Computed values

When B substituting for Si at the C54-TiSi2(311)/Si(111) interface (1.3 x 10^14 cm^-2) is calculated with r²SCAN (remark: another sort of site lies lower; a nearly equal site gives another shift; a lone dopant may differ; an idealized interface; this method failed its lab check), the dopant-induced shift of the electron Schottky barrier is 0.12 eV.

We ran r²SCAN on C in place of Si at the interface of IrSi(001) on Si(111) (0.65×10¹⁴ per cm²) (remark: another sort of site lies lower; an idealized interface; this method failed its lab check) and found that its dopant-induced shift of the electron Schottky barrier is 0.00 eV.

We ran HSE on Al substituting for Si at the NiSi(001)/Si(001) interface (1.12 x 10^14 cm^-2) (remark: this method puts another site lower; an idealized interface; the same calculation in r2SCAN failed its lab check) and found that its dopant-induced shift of the electron Schottky barrier is -0.01 eV.

We ran HSE on B substituting for Si at the WSi2(110)/Si(111) interface (1.95 x 10^14 cm^-2) (remark: a lone dopant may differ; an idealized interface; the same calculation in r2SCAN failed its lab check) and found that its dopant-induced shift of the electron Schottky barrier is 0.51 eV.

When S substituting for Si at the NiSi(001)/Si(001) interface (1.12 x 10^14 cm^-2) is calculated with HSE (remark: a nearly equal site gives another shift; an idealized interface; the same calculation in r2SCAN failed its lab check), the dopant-induced shift of the electron Schottky barrier is -0.32 eV.

When Sb in place of Ge at the interface of Y3Ge5(0001) on Ge(111) (1.2×10¹⁴ per cm²) is calculated with HSE (remark: a coarse k-mesh; an idealized interface; the same calculation in r2SCAN failed its lab check), the dopant-induced shift of the electron Schottky barrier is -0.01 eV.

We ran HSE on hydrogen in an interstitial site at the interface of a CoSi2(001) film on Si(001), the interface having half a plane of Co atoms (1.69 x 10^14 cm^-2) (remark: an idealized interface; the same calculation in r2SCAN failed its lab check) and found that its dopant-induced shift of the electron Schottky barrier is -0.08 eV.

When La-for-Ti substitution at the C49-TiSi2(021)//Si(110) interface (1.19 x 10^14 cm^-2) is calculated with HSE (remark: an idealized interface; the same calculation in r2SCAN failed its lab check), the dopant-induced shift of the electron Schottky barrier is -0.04 eV.

We ran r²SCAN on P substituting for Si at the NiSi(100)/Si(111) interface (1.3 x 10^14 cm^-2) (remark: an idealized interface; this method failed its lab check) and found that its dopant-induced shift of the electron Schottky barrier is -0.04 eV.

We ran r²SCAN on As in place of Ge at the interface of NiGe(212) on Ge(001) (1.55×10¹⁴ per cm²) (remark: the Fermi level reaches a band edge; an idealized interface; this method failed its lab check) and found that its dopant-induced shift of the electron Schottky barrier is -0.10 eV.

We ran r²SCAN on Al substituting for Ge at the TiGe2(010)/Ge(001) interface (1.24 x 10^14 cm^-2) (remark: the Fermi level reaches a band edge; an idealized interface; this method failed its lab check) and found that its dopant-induced shift of the electron Schottky barrier is 0.08 eV.

When P substituting for Si at the TiC(111)/4H-SiC(0001) interface (0.76 x 10^14 cm^-2) is calculated with r²SCAN (remark: an idealized interface; this method failed its lab check on Si and Ge), the dopant-induced shift of the electron Schottky barrier is -0.06 eV.